Computed values

crystal & space group & system & method & remark & WF [eV] \\
\hline
simple cubic polonium & - & (311)-oriented surface, slab thickness = 11.9 Å & SOGGA & - & 4.5 \\
La4AgZn2Al & R-3m & (10-10) surface, 4.6 Å film & HSE06 & - & 2.8 \\
CoPt₂Ni & P4/mmm & (110)-oriented surface, slab thickness = 7.5 Å & MVS & - & 4.9 \\
barium metal (Ba) & - & (0001) surface slab, thickness ~14 Å, Ca replacing the outermost Ba atoms & HSE06 & - & 2.5 \\
La₃RhNi₂Sn₃ & - & (101̄0) surface slab, thickness: approx. 13 Å, indexing: ordered cell, substitution: Y for outermost La & optB88-vdW & - & 3.4 \\
Mg₂AuAg & - & (110) surface slab, thickness ~9 Å, Cd replacing the outermost Ag atoms & TM & doubtful: the k-mesh, or the interpolation on it, may be too coarse & 4.1 \\
ScHCl & R3̄m & ultrathin sheet, 1 ML & HSE06+D3(BJ) & doubtful & 3.4 \\
Y₃CuO & Cmcm & (100)-oriented surface, slab thickness = 5.3 Å & HSE06 & - & 2.7 \\